{"compound": "a-Al2O3 with a surface OH coverage of 7.2 per nm²", "system": "reaction O-H* + acetone → O-(acetone·H)*, A = 1.11 nm² per cell", "method": "ωB97M-V//r2SCAN+rVV10", "remark": "not checked against measurements; includes a surface proton's move; one patch of a glass that a learned potential made; the slab has a lower form", "reaction energy with the products still adsorbed, referenced to the separated reactants [eV]": 0.06}
{"compound": "H2P2O7²⁻ binding to [In(H2O)6]³⁺ in water to give [In(H2P2O7)(H2O)5]⁺ with release of H2O", "system": "ligand, in any protonation state: pyrophosphate", "method": "r2SCAN-D4/SMD//B3LYP-D4 with 12 explicit outer waters", "remark": "the same calculation in ωB97M-V/SMD missed its lab check; the method's mean absolute error on like measurements is 1.9 log units", "binding constant expressed as log10 K at 25 °C": 4.7}
{"compound": "intermediate of the gas-phase ligand exchange Al(CH3CH(CH3)O)(CH3)2 + BH3 → AlH(CH3CH(CH3)O)(CH3) + BH2CH3", "system": "on the singlet surface, new bonds made with the old ones still present", "method": "ωB97X-D3(BJ)", "Al-C bond length (bond that breaks during the reaction) [angstrom]": 2.16, "Mayer bond order of the Al–C bond broken in the reaction": 0.42, "B-H bond length (bond that breaks during the reaction) [angstrom]": 1.29, "Mayer bond order of the B–H bond broken in the reaction": 0.53, "aluminum–hydrogen distance for the bond that the reaction forms [angstrom]": 1.73, "Al–H Mayer BO (bond made in the reaction)": 0.43}
{"compound": "interstitial B at the coincidence interface of Al-terminated θ-CuAl2(001) with two sheets of graphene", "system": "1 solute per 1.08 nm², 3:20 surface-cell coincidence, twist 15°, graphene strain 3.5% and -0.4%", "method": "rev-vdW-DF2", "remark": "not checked against measurements; an idealized interface, with no sites tried inside the graphene", "energy of the solute at its most stable segregation site minus that at an interstitial site in bulk CuAl2 [eV]": 0.08}
{"compound": "polar o-phase of HfO2 (Pca2_1) with Sn substituting 3.12% of the cations and 3.12% of the O sites left vacant without charge compensation", "system": "σ = 0, single SQS configuration, Hf31SnO62", "method": "r2SCAN+rVV10", "Q_Bader(Sn), mean [e]": 0.47, "Q_Bader(Hf), mean [e]": 2.72, "Q_Bader(O), mean [e]": -1.37}
{"compound": "gas-phase reaction WCl4 + H2 → WHCl3 + HCl", "method": "ωB97M-V//PBE0-D3(BJ)", "remark": "not checked against measurements; oxidative addition wasn't searched", "ΔH‡ (298 K), one step, relative to separated reactants [kJ mol⁻¹]": 120.9, "activation Gibbs energy ΔG‡ at 298 K and 1 bar for a single step, with separated reactants as the zero of energy [kJ mol⁻¹]": 151, "activation Gibbs energy ΔG‡ at 500 K and 1 bar for a single step, with separated reactants as the zero of energy [kJ mol⁻¹]": 171, "activation Gibbs energy ΔG‡ at 700 K and 1 bar for a single step, with separated reactants as the zero of energy [kJ mol⁻¹]": 191}
{"compound": "reaction Al(N(CH3)2)(EtCp)* → Al(N(CH3)2)* + (EtCp)* on Al-terminated RuAl(100)", "method": "optB88-vdW//rev-vdW-DF2", "remark": "this method puts whole depositions too far uphill", "Δ_rE for separately adsorbed species [eV]": 0.17}
{"compound": "amorphous-phase In2O3", "system": "O atom (bonded to 4 In; to 3 In without the defect; 2.72 Å from the defect) at an O vacancy holding one H (charge -1; as H on metal; the missing O was bonded to 3 In; nearest metals In at 1.4 Å, In at 1.9 Å, In at 2.3 Å, In at 3.1 Å and In at 3.8 Å)", "method": "LAK on r2SCAN geometries", "remark": "such values missed their lab check; a learned potential made the glass; metals trap two of the electrons, and in HSE06 such forms are almost never as stable as charge +1", "C_Q (e²qQ/h) of ¹⁷O [MHz]": 3.49}
{"compound": "(110) surface of fluorite CoSi2 with one Cl adatom per cell", "system": "A = 120 Å² per surface cell", "method": "r2SCAN + Boltzmann transport", "remark": "this method missed its lab check on pure metals; the bare face reconstructs in this cell", "surface diffuseness 1 − p (0 = fully specular)": 0.520, "current-direction-averaged slope of film resistivity versus inverse thickness per surface, thick-film limit [μΩ cm nm]": 9.02, "thickness-normalized surface resistivity contribution, Δρ·t per surface, thick film, [1-10] current direction [μΩ cm nm]": 7.64, "thickness-normalized surface resistivity contribution, Δρ·t per surface, thick film, [001] current direction [μΩ cm nm]": 10.46, "non-specular (diffuse) scattering cross section per defect [Å²]": 26.4, "Δ(ρd) at 1 defect/nm², relative to the clean surface [μΩ cm nm]": 4.58}
{"compound": "TaCl2I + Cl⁺ + 2e⁻ channel in the electron ionization of gas-phase TaCl3I", "method": "B2GP-PLYP-D3(BJ)//ωB97X-D3(BJ)", "remark": "not checked against measurements; a ground state's spin is unsure", "thermodynamic threshold energy at 0 K [eV]": 17.41}
{"compound": "H-covered Si(001)-2×1, with one Ga atom as the first atom's partner in its dimer", "system": "reaction H* + H* → H2(g) (recombinative desorption) at neighbouring atoms of two dimers in one row (Si-H and Si-H), no H on Ga, 2.36 nm² surface cell", "method": "transition-state theory on rev-vdW-DF2//r2SCAN+rVV10", "remark": "r2SCAN+rVV10 missed its lab check on barriers", "lg(k/s⁻¹) at 400 °C": -0.7, "lg(k/s⁻¹) at 600 °C": 2.8, "lg(k/s⁻¹) at 800 °C": 5.0, "lg(k/s⁻¹) at 1000 °C": 6.4}
{"compound": "one titanium atom per cell adsorbed on CsCl-type NiAl(110)", "system": "A = 93 Å² per surface cell", "method": "PBEsol + Boltzmann transport", "remark": "the same calculation in r2SCAN missed its lab check on pure metals", "surface diffuseness 1 − p (0 = fully specular)": 0.555, "current-direction-averaged slope of film resistivity versus inverse thickness per surface, thick-film limit [μΩ cm nm]": 7.64, "thickness-normalized surface resistivity contribution, Δρ·t per surface, thick film, [001] current direction [μΩ cm nm]": 6.37, "thickness-normalized surface resistivity contribution, Δρ·t per surface, thick film, [1-10] current direction [μΩ cm nm]": 8.90, "non-specular (diffuse) scattering cross section per defect [Å²]": 33.7, "Δ(ρd) at 1 defect/nm², relative to the clean surface [μΩ cm nm]": 4.64}